1. cubic elemental silicon (space group Fd3̄m), Pb dopant on the Si lattice site at the positive (interstitial) Frank partial, Burgers vector 1/3⟨111⟩, line along ⟨110⟩, fault plane (111), core structure: 5/7 ring, with every atom fourfold, one defect per 15.4 Å of line: HSE06 on r²SCAN geometries (remark: the same calculation in r2SCAN missed its lab check) binding energy to the dislocation (positive if they attract, Fermi level 0.19 eV above the valence band) 0.86 eV, binding energy to the dislocation (positive if they attract, Fermi level 0.8 eV above the valence band) 0.86 eV
2. SiC (space group P63mc), Ni on Si's site at the Si core of the basal 30° Shockley partial, 4H polytype, Burgers vector 1/3⟨1-100⟩, line along ⟨11-20⟩, glide plane (0001), core structure: glide set, with its core atoms paired along the line, one defect per 12.3 Å of line: r²SCAN (remark: this method missed its lab check in Si) binding energy to the dislocation (positive if they attract, Fermi level at mid-gap, charge 0 at the core and -1 in the bulk) 1.66 eV, binding energy to the dislocation (positive if they attract, charge 0) 2.20 eV, binding energy to the dislocation (positive if they attract, charge -1) 1.54 eV
3. cubic gallium monoarsenide (space group F4̄3m), C_Ga at the As core of the 90° Shockley partial dislocation, Burgers vector 1/6⟨112⟩, line along ⟨110⟩, glide plane (111), core structure: glide set, with the double-period reconstruction, one defect per 16.0 Å of line: r²SCAN (remark: this method missed its lab check in Si; the core shifts or is rebuilt, so it depends on the defects' spacing; includes the potential of a charged line, which depends on the cell) binding energy to the dislocation (positive if they attract, Fermi level 0.2 eV above the valence band) 0.42 eV, binding energy to the dislocation (positive if they attract, Fermi level 0.82 eV above the valence band) 2.15 eV
4. GaN (space group P63mc), interstitial F at the threading screw (c-type) dislocation, Burgers vector [0001], line along [0001], lowest core structure found, one defect per 10.4 Å of line: r²SCAN (remark: this method missed its lab check in Si; the core shifts or is rebuilt, so it depends on the defects' spacing) binding energy to the dislocation (positive if they attract, Fermi level 1.02 eV above the valence band) 3.05 eV, binding energy to the dislocation (positive if they attract, Fermi level 2.25 eV above the valence band) 1.77 eV
5. cubic molybdenum (space group Im3̄m), Mo-site Ru impurity at the mixed dislocation (b = 1/2⟨111⟩, character angle 71°), b = 1/2⟨111⟩, line direction ⟨111⟩, slip plane (110), defect spacing of 8.1 Å along the line: r²SCAN on PBEsol geometries (remark: this method missed its lab check in other metals) binding energy to the dislocation (positive if they attract) 0.77 eV